Relaxed structures from a DFT study of an O vacancy near the interface of amorphous La2O3 on amorphous SiO2

They can include metastable forms and reference structures, such as a clean host or a free molecule. Learned potentials proposed many of the starting structures, and made any amorphous part.

A periodic cell (La72O247Si70), relaxed in HSE06:
389
Lattice="11 11 0 -11 11 0 0 0 26.0342" pbc="T T T"
O 4.559 16.788 0.006
Si 1.334 3.867 0.075
La -6.107 10.46 0.095
La 4.891 10.47 0.064
Si 1.359 14.897 0.07
O 5.663 8.149 0.206
O 1.125 8.197 0.229
O -5.306 8.128 0.274
O 0.964 19.178 0.339
La -9.69 11.851 0.471
La 1.329 11.897 0.478
O -3.587 10.837 0.604
O 7.36 10.875 0.592
La -2.323 2.997 0.745
O 9.944 11.379 0.819
La -2.295 14.015 0.785
O 0.094 3.209 0.875
O 2.711 3.376 0.856
La -0.668 6.499 0.852
O -1.027 11.448 0.851
O 0.099 14.28 0.87
O 2.713 14.348 0.852
La -0.679 17.452 0.915
O -7.988 10.48 1.11
O 3.018 10.505 1.091
La 2.812 6.981 1.387
La 2.807 18.014 1.403
O 6.13 14.302 1.519
O -4.895 14.323 1.555
O -2.2 4.98 2.153
O -2.188 15.953 2.22
O 0.89 6.155 2.547
O -1.481 8.257 2.506
La -3.742 8.998 2.481
La 7.237 9.006 2.482
O -5.614 10.586 2.453
O 5.37 10.578 2.457
O -1.528 19.206 2.542
O 0.916 17.13 2.595
La -4.515 5.332 2.788
O 8.603 13.061 2.824
La -4.49 16.342 2.825
O 4.135 5.696 2.917
O -9.708 11.915 2.944
O -2.395 13.061 2.865
O 4.11 16.702 2.937
O 1.303 11.945 2.95
La 2.765 3.807 3.341
La -0.931 11.063 3.305
La 10.06 11.059 3.287
La 2.725 14.827 3.341
O -8.209 8.296 3.381
O 2.787 8.279 3.367
La -4.639 12.545 3.417
La 6.349 12.55 3.397
La -7.868 10.6 3.476
La 3.118 10.59 3.467
O -4.615 7.5 4.017
O 6.377 7.514 4.03
O -6.899 13.213 4.11
O 4.104 13.254 4.094
La -1.365 3.898 4.163
La 0.165 7.558 4.192
La -1.397 14.878 4.248
La 0.139 18.543 4.216
O 7.929 10.251 4.342
O -3.06 10.238 4.351
O -4.015 4.105 4.552
O -4.011 15.123 4.59
O 1.006 3.653 4.845
O 0.384 9.808 4.831
La 4.007 7.115 4.946
O 0.989 14.652 4.882
O 0.325 20.797 4.851
O -0.893 1.651 5.03
La -7.005 7.111 4.951
O -0.885 12.628 5.07
O 3.574 4.897 5.593
O -0.985 5.767 5.605
O 3.556 15.897 5.616
O -0.999 16.779 5.646
O -4.599 12.479 5.72
O 6.367 12.459 5.712
La 1.229 1.52 5.767
La 1.245 12.525 5.783
O 1.791 7.326 6.048
O -8.023 10.73 5.988
O 3.002 10.74 5.988
La -3.669 8.547 6.072
La 7.345 8.558 6.084
O 1.778 18.325 6.058
La -5.654 14.475 6.18
La 5.341 14.473 6.158
La -2.524 11.972 6.52
La 8.464 11.982 6.471
La 1.422 5.113 6.742
La 1.421 16.116 6.768
O -5.813 8.18 6.855
O 5.2 8.187 6.863
La 1.335 9.42 7.012
La 1.315 20.421 7.011
O -2.295 3.063 7.582
O -3.697 10.288 7.634
O 7.321 10.309 7.635
O -2.28 14.092 7.58
O 1.451 2.765 7.721
La -2.219 5.562 7.717
La -6.189 10.532 7.726
La 4.82 10.56 7.707
O -0.465 10.923 7.667
O 10.55 11.01 7.672
O -2.289 7.847 7.783
O 1.436 13.757 7.753
La -2.218 16.595 7.754
O -2.251 18.888 7.797
O -4.74 4.929 8.057
O -4.744 15.945 8.069
O -6.015 13.026 8.27
O 4.979 13.025 8.268
O -0.106 5.232 8.578
O -0.103 16.254 8.616
O -8.236 9.889 8.672
O 2.775 9.916 8.685
O 2.896 5.411 8.828
O 2.901 16.406 8.85
La -6.169 6.784 9.039
La 4.815 6.792 9.048
La -1.752 9.695 9.143
La 9.274 9.759 9.148
La -0.466 2.854 9.203
La -0.473 13.891 9.244
La 6.993 13.944 9.245
La -4.007 13.955 9.245
La -7.864 13.954 9.359
La 3.142 13.958 9.376
O -5.853 9.136 9.81
O 5.155 9.17 9.841
O 8.885 12.343 10.019
O -2.134 12.364 10.003
O -2.43 4.486 10.119
O -2.431 15.499 10.137
La 1.143 6.098 10.419
La 1.168 17.104 10.445
O -0.045 8.409 10.476
O 0.057 19.492 10.501
O 1.135 3.687 10.721
O 1.16 14.682 10.743
La -8.136 9.823 10.883
La 2.953 9.855 10.892
O -8.375 12.226 10.889
O 2.684 12.228 10.924
O -4.877 6.57 11.095
O 6.121 6.571 11.098
O 3.183 7.27 11.113
O 3.188 18.267 11.137
O -2.551 9.813 11.403
O 8.485 9.807 11.408
O -4.501 13.402 11.547
O -6.854 14.801 11.509
O 4.16 14.785 11.547
O 6.523 13.404 11.558
La -4.651 8.838 11.69
La 6.388 8.837 11.702
La -2.968 5.332 12.098
La -2.99 16.337 12.116
La -2.492 12.142 12.179
La 8.531 12.144 12.193
O -6.167 10.528 12.439
Si -5.637 14.168 12.393
Si 5.394 14.166 12.419
O 4.952 10.548 12.524
La 1.986 2.592 12.55
O -0.347 6.23 12.636
La -0.757 8.723 12.618
La 2.014 13.584 12.581
O -0.326 17.249 12.64
La -0.733 19.733 12.636
La 4.232 6.09 12.764
La 4.247 17.08 12.774
O 0.013 1.475 13.015
O -9.468 9.703 13.047
O 1.521 9.698 13.002
O 0.014 12.483 12.993
O -2.168 3.358 13.234
O 1.941 5.042 13.212
O -2.191 14.363 13.23
O -5.019 15.44 13.166
O 6.015 15.451 13.168
O 1.944 16.034 13.233
O -2.825 7.576 13.353
O -6.404 13.08 13.376
O 4.66 13.09 13.437
O -2.822 18.581 13.368
Si -6.28 11.477 13.712
Si 0.56 5.608 13.828
Si 4.748 11.489 13.793
Si 0.563 16.611 13.838
O -5.322 7.675 13.88
O 5.677 7.675 13.874
O -1.521 10.707 13.947
O 9.495 10.696 13.976
Si -0.415 0.783 14.428
Si 2.01 10.194 14.443
O 3.263 11.24 14.415
Si -0.426 11.789 14.399
Si -8.972 10.196 14.486
O -7.695 11.211 14.464
Si -3.875 7.724 14.588
Si 7.117 7.73 14.597
O -4.936 11.328 14.638
Si -1.555 3.477 14.712
O -0.26 4.479 14.676
Si -1.575 14.487 14.706
O -0.285 15.494 14.672
O 0.929 6.831 14.896
O 5.978 11.336 14.859
O 0.938 17.82 14.918
O -10.151 11.08 15.201
O 0.826 11.061 15.171
O -1.075 2.028 15.293
O -8.501 8.889 15.338
O 2.513 8.89 15.283
O -1.075 13.037 15.269
O 3.495 6.342 15.414
O -3.66 9.136 15.375
O 7.332 9.141 15.385
O 3.517 17.357 15.415
O -2.731 4.08 15.675
O -3.576 6.577 15.703
Si 2.211 7.373 15.712
O -2.752 15.087 15.675
O -3.605 17.574 15.706
Si 2.218 18.361 15.736
Si -4.3 10.51 15.895
Si 6.667 10.447 16.036
O -5.387 15.761 16.208
O 5.641 15.766 16.181
Si -3.756 5.123 16.359
Si -3.781 16.124 16.369
Si 4.198 5.419 16.609
Si 4.233 16.424 16.594
O -3.188 11.396 16.673
O -5.52 10.217 16.915
O 7.76 11.299 16.88
O 3.069 4.316 16.991
O 3.115 15.311 16.961
O 5.501 10.019 17.067
O 2.061 7.393 17.322
O 2.085 18.344 17.351
O 0.981 13.889 17.747
O 0.959 2.791 17.761
O 4.437 6.441 17.841
O 4.475 17.42 17.845
O -3.391 5.124 17.95
Si -2.708 12.147 18.016
O -3.408 16.151 17.959
O -1.102 12.338 18.111
Si 2.356 3.486 18.187
Si 8.227 12.082 18.213
O -3.425 13.588 18.181
Si 2.393 14.533 18.182
O -1.159 1.256 18.268
O 7.547 13.55 18.285
Si 3.273 7.428 18.41
Si 3.329 18.436 18.399
O -7.084 8.912 18.531
Si -5.801 9.87 18.457
Si 5.156 9.814 18.619
O -7.572 13.357 18.603
O 3.421 13.369 18.609
O 3.848 8.891 18.679
Si -0.258 2.496 18.803
Si -0.245 13.553 18.756
O -1.229 3.795 18.897
Si -2.847 3.929 18.895
O -1.231 14.837 18.889
Si -2.852 14.939 18.879
O -4.477 9.148 19.092
O -6.15 11.225 19.268
O 4.817 11.234 19.313
O -3.138 11.339 19.333
O 1.919 4.44 19.43
O 6.415 9.143 19.415
O 1.999 15.52 19.412
O 7.758 11.345 19.575
O 2.743 6.859 19.789
Si -7.213 12.312 19.779
Si 3.753 12.33 19.796
O 2.855 17.942 19.833
Si -3.387 9.921 20.018
O -1.942 9.22 20.242
O 0.344 13.184 20.227
O 0.372 2.173 20.269
Si 7.503 9.945 20.341
O -8.55 11.555 20.272
O 2.412 11.572 20.272
O -3.327 4.134 20.421
O 8.978 9.233 20.44
O -3.344 15.059 20.41
Si 2.453 5.478 20.543
Si 2.533 16.538 20.545
O -6.577 13.185 20.987
O 4.391 13.206 20.998
O 3.813 4.816 21.098
Si -9.868 12.008 21.108
Si 1.093 12.033 21.098
O 3.885 15.862 21.102
O 0.345 8.217 21.165
O 0.052 10.816 21.194
O 0.339 19.2 21.231
O 0.09 21.793 21.168
Si -0.725 9.414 21.318
O -4.139 10.165 21.417
Si -0.708 20.421 21.396
O 1.513 16.932 21.747
O 1.463 5.927 21.753
Si -6.594 14.539 21.864
Si 4.424 14.56 21.87
Si -3.505 3.896 21.999
Si -3.536 14.835 21.991
O 2.905 8.088 22.105
Si 1.381 7.507 22.195
O 2.885 19.098 22.247
O -5.115 14.901 22.345
Si 1.364 18.481 22.265
O 5.915 14.861 22.358
Si 6.478 10.068 22.512
O -9.323 12.519 22.544
O 1.646 12.576 22.521
O -2.998 13.383 22.504
O 8.134 13.494 22.523
O 4.902 9.659 22.636
O -2.877 5.131 22.809
O -1.422 9.39 22.763
O -2.837 16.015 22.821
Si -4.665 10.088 22.907
O -1.283 20.461 22.89
O -6.217 9.686 23.091
Si 3.961 8.479 23.246
O 6.532 11.526 23.231
O -7.461 14.305 23.212
O 3.526 14.353 23.201
Si -7.11 8.378 23.462
O 7.239 9.009 23.49
O -4.59 11.537 23.615
O 4.918 7.284 23.745
O 0.924 7.858 23.697
O -3.796 9.012 23.739
O -6.086 7.196 23.835
Si 7.576 12.642 23.802
Si -8.51 13.171 23.792
Si 2.478 13.207 23.768
O 0.873 18.751 23.773
Si -3.449 12.676 23.904
Si -2.229 19.711 23.93
Si -2.213 8.726 23.971
O -1.97 18.138 24.009
O -1.943 7.158 24.128
Si -2.681 5.715 24.3
Si -2.699 16.707 24.275
O 3.151 8.951 24.59
O -2.195 11.917 24.616
O 8.784 11.861 24.574
O 1.384 2.962 24.69
O 1.385 13.998 24.684
O -7.935 8.697 24.833
O -10.033 10.326 24.774
O 0.954 10.409 24.761
O -7.608 12.323 24.826
O 3.397 12.35 24.782
Si 1.451 8.92 24.869
O 6.875 13.584 24.88
O -4.048 13.727 24.936
O -4.111 6.002 25.035
O -4.15 17.028 24.956
Si 1.361 19.817 24.961
Si 5.493 6.891 25.23
O -1.799 4.871 25.298
Si -5.472 6.853 25.324
O -1.837 15.928 25.346
O 9.043 9.298 25.405
O -1.798 9.366 25.387
La -6.144 14.539 25.747
La 4.853 14.504 25.728
O 1.309 5.439 25.931
O 4.502 5.824 25.922
Si 8.786 10.843 25.885
Si -2.157 10.873 25.907
O 1.37 16.471 25.945

A periodic cell (La72O247Si70, charge -1, net moment 1 μB), relaxed in HSE06:
389
Lattice="11 11 0 -11 11 0 0 0 26.0342" pbc="T T T"
Si 1.374 3.841 0.064
La -6.15 10.482 0.099
Si 1.331 14.902 0.09
O 4.714 5.797 0.19
O 5.827 8.166 0.21
O 0.936 19.219 0.246
O -5.365 8.128 0.261
O 0.876 8.133 0.418
O 7.354 10.888 0.539
La -9.714 11.817 0.453
La 1.391 11.864 0.461
O -3.592 10.872 0.612
La -2.33 2.912 0.731
O 0.083 3.222 0.813
O 9.928 11.36 0.793
La -2.273 14.04 0.813
O 2.718 14.363 0.826
O 2.724 3.338 0.878
La -0.703 6.328 0.905
O -1.018 11.44 0.856
O 0.124 14.249 0.947
La -0.666 17.516 0.889
O 3.226 10.656 1.018
O -8.052 10.361 1.106
La 2.775 6.933 1.399
La 2.818 18.23 1.368
O 6.035 14.412 1.53
O -4.845 14.287 1.564
O -2.179 4.819 2.192
O -2.182 16.01 2.221
O -5.675 10.646 2.421
O -1.705 7.936 2.483
La -3.771 9.04 2.453
La 7.224 9.049 2.53
O 0.903 6.041 2.612
O 5.514 10.62 2.591
O 0.97 17.255 2.559
O -1.443 19.363 2.572
La -4.447 5.452 2.743
O 8.515 12.978 2.828
La -4.551 16.36 2.796
O 1.314 11.723 2.932
O -9.748 11.944 2.893
O -2.366 13.093 2.924
O 4.185 16.886 2.877
O 4.072 5.663 2.994
La 2.78 15.087 3.233
O 2.848 8.295 3.301
La 10.05 10.993 3.281
La -0.912 11.122 3.318
La 6.255 12.712 3.345
La 2.683 3.799 3.378
O -8.226 8.372 3.412
La 3.278 10.531 3.358
La -4.637 12.559 3.432
La -7.905 10.678 3.494
O 6.344 7.513 4.016
O -4.609 7.572 4.053
O -6.923 13.205 4.099
La -1.458 3.81 4.233
La -0.039 7.417 4.232
O 3.813 13.3 4.209
La -1.365 14.947 4.239
La 0.191 18.604 4.218
O -3.117 10.323 4.271
O -4.111 4.16 4.488
O 8.024 10.121 4.532
O -4.055 15.158 4.571
O 1.044 14.862 4.726
O 0.929 3.626 4.916
La -6.943 7.223 4.946
O 0.434 20.872 4.85
O -0.945 1.595 5.029
La 3.937 7.111 4.961
O -0.114 9.591 4.971
O -0.662 12.691 5.045
La 1.602 12.7 5.481
O 3.52 4.893 5.646
O -1.14 5.744 5.622
O 6.376 12.573 5.614
O 3.619 16.021 5.576
O -4.542 12.527 5.748
O -0.995 16.829 5.651
La 1.153 1.488 5.823
O 2.916 10.65 5.891
O 1.691 7.332 6.021
O -7.969 10.747 6.018
La 7.354 8.451 6.118
La -3.585 8.583 6.057
O 1.81 18.375 6.086
La -5.651 14.499 6.185
La 5.335 14.555 6.181
La 8.382 11.903 6.433
La -2.416 11.975 6.402
La 1.463 16.162 6.737
La 1.413 5.108 6.782
O 5.166 8.13 6.893
O -5.723 8.22 6.862
La 1.21 9.488 6.941
La 1.361 20.445 7.037
O -2.303 3.046 7.57
O 7.267 10.251 7.627
O -3.603 10.351 7.601
O 1.632 13.755 7.581
O -2.196 14.038 7.577
La 4.772 10.434 7.741
La -6.135 10.56 7.716
O 10.576 11.04 7.669
O 1.442 2.754 7.752
La -2.252 5.573 7.78
O -2.278 7.867 7.833
La -2.168 16.563 7.814
O -0.483 11.12 7.868
O -2.229 18.861 7.876
O -4.741 15.914 8.04
O -4.751 4.913 8.07
O 5.028 12.976 8.239
O -6 13.016 8.297
O -0.123 5.231 8.607
O 2.709 9.814 8.642
O -0.051 16.149 8.581
O -8.174 9.897 8.679
O 2.884 5.386 8.844
O 2.927 16.383 8.835
La -6.159 6.805 9.049
La -0.335 13.608 9.021
La 4.808 6.742 9.056
La -0.472 2.835 9.197
La -1.777 9.752 9.184
La 9.301 9.757 9.157
La -3.948 13.921 9.232
La 7.011 13.888 9.241
La 3.207 13.93 9.325
La -7.854 13.925 9.372
O -5.799 9.126 9.814
O 5.096 9.151 9.83
O 8.886 12.329 10.028
O -2.448 4.47 10.136
O -2.092 12.389 10.057
O -2.533 15.591 10.109
La 1.176 16.974 10.42
La 1.14 6.078 10.451
O 0.013 8.464 10.54
O 0.062 19.555 10.48
O 1.172 14.584 10.644
O 1.124 3.673 10.741
O 2.664 12.171 10.835
La -8.141 9.808 10.886
La 2.851 9.778 10.862
O -8.375 12.209 10.905
O -4.879 6.558 11.104
O 6.079 6.588 11.119
O 3.154 7.243 11.135
O 3.193 18.234 11.106
O -2.553 9.83 11.435
O 8.47 9.804 11.402
O -4.492 13.41 11.538
O 4.168 14.75 11.516
O -6.86 14.8 11.507
O 6.523 13.358 11.562
La -4.64 8.835 11.711
La 6.358 8.848 11.695
La -2.977 5.312 12.115
La -3.006 16.35 12.108
La 8.542 12.13 12.209
La -2.47 12.171 12.215
O -6.181 10.508 12.443
Si 5.389 14.128 12.407
Si -5.636 14.169 12.382
O 4.888 10.51 12.527
La 2.014 13.53 12.5
La 1.987 2.591 12.562
O -0.341 17.233 12.605
La -0.729 19.725 12.613
O -0.311 6.247 12.688
La -0.746 8.732 12.655
La 4.252 17.057 12.747
La 4.236 6.095 12.796
O 0.024 1.462 13.027
O -9.469 9.701 13.037
O 0.028 12.474 13.017
O 1.529 9.701 13.055
O 1.921 16.004 13.145
O -2.16 3.35 13.25
O -2.177 14.384 13.233
O -5.027 15.436 13.169
O 6.006 15.415 13.157
O 1.965 5.038 13.252
O -2.823 7.559 13.349
O -6.397 13.072 13.361
O 4.633 13.058 13.413
O -2.823 18.594 13.359
Si -6.284 11.473 13.704
Si 4.738 11.46 13.797
Si 0.565 16.599 13.792
Si 0.588 5.606 13.876
O -5.317 7.643 13.886
O 5.681 7.692 13.879
O -1.511 10.714 13.983
O 9.507 10.678 13.972
Si -0.407 0.764 14.436
Si -0.413 11.795 14.43
Si -8.965 10.188 14.475
Si 2.015 10.195 14.498
O -7.701 11.222 14.458
O 3.279 11.224 14.478
Si -3.869 7.709 14.588
Si 7.126 7.747 14.596
O -4.939 11.321 14.629
Si -1.54 3.466 14.725
O -0.236 4.455 14.69
Si -1.562 14.506 14.707
O -0.27 15.51 14.67
O 6.006 11.326 14.819
O 0.975 17.818 14.85
O 0.954 6.797 14.981
O -10.147 11.053 15.209
O 0.832 11.076 15.214
O -1.066 2.011 15.298
O -8.457 8.875 15.297
O -1.07 13.056 15.275
O 2.485 8.894 15.356
O -3.653 9.134 15.352
O 7.349 9.149 15.391
O 3.53 17.323 15.38
O 3.53 6.374 15.466
O -2.703 4.089 15.689
O -3.552 6.58 15.713
O -2.738 15.101 15.676
O -3.596 17.583 15.699
Si 2.245 18.349 15.69
Si 2.228 7.371 15.791
Si -4.289 10.506 15.88
Si 6.695 10.47 16.031
O -5.371 15.767 16.217
O 5.673 15.765 16.185
Si -3.727 5.128 16.379
Si -3.768 16.138 16.37
Si 4.221 5.424 16.645
O -3.179 11.403 16.645
Si 4.258 16.419 16.579
O 7.802 11.342 16.832
O -5.493 10.204 16.913
O 3.081 4.324 16.995
O 3.152 15.302 16.96
O 5.532 10.076 17.072
O 2.099 18.347 17.302
O 2.113 7.382 17.407
O 1.007 13.87 17.704
O 0.956 2.862 17.796
O 4.493 17.449 17.803
O 4.469 6.401 17.91
O -3.364 5.153 17.969
Si -2.688 12.143 17.99
O -3.391 16.152 17.959
O -1.082 12.329 18.065
Si 2.36 3.538 18.217
Si 8.248 12.113 18.186
O -3.405 13.581 18.177
O 7.571 13.592 18.223
Si 2.405 14.527 18.168
O -1.134 1.302 18.252
Si 3.337 18.453 18.358
Si 3.344 7.433 18.483
O -7.081 8.931 18.515
Si -5.79 9.88 18.457
Si 5.242 9.841 18.643
O -7.573 13.407 18.644
O 3.417 13.374 18.641
O 3.946 8.888 18.689
Si -0.224 13.544 18.708
Si -0.252 2.526 18.839
O -1.2 14.834 18.831
Si -2.857 3.938 18.918
Si -2.819 14.937 18.861
O -1.238 3.812 18.99
O -4.483 9.153 19.123
O -6.132 11.253 19.239
O -3.096 11.314 19.299
O 4.82 11.255 19.31
O 1.944 4.531 19.435
O 6.525 9.211 19.393
O 1.968 15.532 19.369
O 7.766 11.42 19.544
Si -7.193 12.33 19.783
Si 3.751 12.319 19.818
O 2.853 17.947 19.781
O 2.839 6.915 19.899
Si -3.367 9.922 20.025
O 0.343 13.171 20.184
O 0.412 2.183 20.286
O -1.935 9.197 20.271
O 9.083 9.291 20.275
O -8.519 11.553 20.264
O 2.405 11.561 20.294
O -3.41 4.113 20.428
Si 7.58 10.03 20.401
O -3.275 15.052 20.403
Si 2.528 16.545 20.491
Si 2.479 5.517 20.597
O -6.539 13.176 21.002
O 4.358 13.202 21.034
O 3.891 15.864 21.017
Si -9.828 12.008 21.116
Si 1.072 12.034 21.089
O 0.38 19.217 21.14
O 3.797 4.791 21.164
O 0.02 10.825 21.209
O 0.14 21.8 21.216
O 0.372 8.237 21.26
Si -0.692 20.425 21.321
Si -0.729 9.41 21.361
O -4.101 10.227 21.421
O 1.53 16.944 21.705
O 1.468 5.938 21.799
Si -6.548 14.524 21.889
Si 4.37 14.584 21.857
Si -3.581 3.872 22.009
Si -3.483 14.835 21.982
O -8.097 8.126 22.174
Si 1.382 18.505 22.187
Si 1.349 7.491 22.325
O -5.062 14.918 22.314
O 2.871 8.089 22.367
O 5.843 14.885 22.402
Si 6.25 9.983 22.51
O -9.241 12.526 22.535
O 1.573 12.612 22.515
O -2.965 13.377 22.499
O 8.016 13.453 22.516
O -2.929 5.099 22.82
O -1.446 9.375 22.796
O -2.77 15.997 22.822
O -1.296 20.379 22.804
Si -4.671 10.144 22.895
O -6.229 9.747 23.02
O 3.408 14.452 23.153
O -7.353 14.252 23.272
Si -7.109 8.431 23.393
O 7.19 8.893 23.384
O 6.476 11.424 23.356
O 4.77 9.646 23.482
Si 3.869 8.314 23.612
O -4.598 11.586 23.618
Si 2.412 13.273 23.741
O 0.888 18.771 23.694
O -6.071 7.263 23.774
O 0.78 7.745 23.815
O -3.835 9.063 23.751
Si 7.505 12.585 23.806
Si -8.447 13.136 23.808
Si -2.286 19.683 23.839
O 4.842 7.063 23.915
Si -3.427 12.696 23.907
Si -2.264 8.725 23.996
O -1.947 18.123 24.042
O -2.067 7.147 24.155
Si -2.775 5.692 24.312
Si -2.634 16.676 24.284
O -2.184 11.917 24.615
O 8.79 11.906 24.564
O 1.443 2.941 24.683
O -10.046 10.364 24.694
O 3.366 12.425 24.718
O 1.316 14.017 24.694
O -7.947 8.742 24.759
O 1.01 10.282 24.838
O -7.587 12.265 24.861
O 6.816 13.531 24.907
O -4.005 13.76 24.937
Si 1.344 19.852 24.867
O -4.224 5.946 25.04
O 2.989 8.503 24.986
Si 1.311 8.75 25.04
O -4.084 16.944 24.987
O -1.905 4.838 25.315
Si -5.552 6.872 25.284
O 9.011 9.315 25.305
O -1.748 15.9 25.343
Si 5.603 6.837 25.354
O -1.832 9.37 25.402
La 4.822 14.57 25.667
La 5.022 10.499 25.849
Si 8.782 10.835 25.829
La -6.098 14.531 25.783
O 1.379 5.414 25.916
Si -2.16 10.886 25.915
O 4.404 16.849 25.944
O 1.319 16.476 25.98
